tetragonal CuIn3Sb2S2 (P-4m2, No. 115) was studied in HSE, where its elastic constant C44 equals 28.72 GPa, its Poisson's ratio (Hill average) equals 0.314, its longitudinal speed of sound in a polycrystal equals 3.919 km/s, its transverse speed of sound in a polycrystal equals 2.043 km/s and its elastic Debye temperature equals 224.6 K.
Within r²SCAN, monoclinic In3Cr2NiO6 (C2/m, No. 12) (remark: not the ground state) is found to have a magnetic moment of 0.6 μB/atom.
ZnAl2SeTe3 (P1) (-1.5% uniaxial strain along [001]) was studied in PET-MAD-S 1.6+D3(BJ) (machine-learned potential), where its volume equals 28 Å³/atom.
NiCo3Si4 (R3) was studied in r²SCAN, where its density equals 6.787 g/cm³, its mean distance to the nearest neighbour equals 2.303 Å, its lattice constant a equals 6.211 Å, its lattice constant c equals 7.642 Å and its mean distance from the Ni site to its 13 nearest neighbours equals 2.518 Å.